| compound | space group | functional | remark | mixing energy relative to Th and Y in the Fm-3m structure [meV/atom] |
|---|---|---|---|---|
| YTh3 | Pm-3m | LDA | doubtful: it includes the strain energy of another functional's geometry | 48.29 |